r2SCAN predicts that LiTaO2 (space group P63/mmc) has a hole effective mass (harmonic mean over directions) of 0.666 m_0.

PBEsol predicts that RbCdInI4Br2 (space group C2) (remark: doubtful) has a hole effective mass (harmonic mean over directions) of 1.938 m_0.

r2SCAN predicts that Na2ThAg2Se4 (space group C2/m) has a hole effective mass (harmonic mean over directions) of 0.592 m_0.

r2SCAN+D3(BJ) predicts that α-zirconium nitride chloride (space group Pmmn) (remark: doubtful) has a hole effective mass (harmonic mean over directions) of 0.716 m_0.

r2SCAN gives ordered Cs1.5Rb0.5CaH4 (space group Amm2) a hole effective mass (harmonic mean over directions) of 1.247 m_0 and an enthalpy of mixing ΔH_mix from the I4/mmm end members Cs2CaH4 and Rb2CaH4 of 2.682 meV atom⁻¹.

PBEsol predicts that MgCu2SiS4 (space group Pmn2_1) has a hole effective mass (harmonic mean over directions) of 0.745 m_0.

r2SCAN predicts that Sn2Si5 (space group C2/m) (remark: doubtful: the gap is so narrow that the bands may be inverted) has a hole effective mass (harmonic mean over directions) of 0.174 m_0.

r2SCAN gives YAgS2 (space group C2) a hole effective mass (harmonic mean over directions) of 0.637 m_0.

r2SCAN+D3(BJ) predicts that ordered Al0.8Ga0.2P0.4As0.6 (space group Cm) has a hole effective mass (harmonic mean over directions) of 0.370 m_0.

rev-vdW-DF2 predicts that ordered ZnW0.5Mo0.5N2 (space group P-6m2) (remark: doubtful: the gap is so narrow that the bands may be inverted) has a hole effective mass (harmonic mean over directions) of 0.768 m_0.

rVV10 gives Bi3Sb3S4Te5 (space group P1) a hole effective mass (harmonic mean over directions) of 0.331 m_0.

rev-vdW-DF2 predicts that ordered Sn0.5Ge0.5Se0.375S0.125Te0.5 (space group Cm) (remark: doubtful: the gap is so narrow that the bands may be inverted) has a hole effective mass (harmonic mean over directions) of 0.217 m_0.